Calculated properties

- V4O9 (space group Pnma), +0.5% uniaxial strain along [010]: r²SCAN (remark: doubtful: the average over energy may be far from the value at the Fermi level itself, and can even change the other way) near-Fermi-level density of states (DOS, window half-width ≈ 0.4 eV) 0.174 states/eV per atom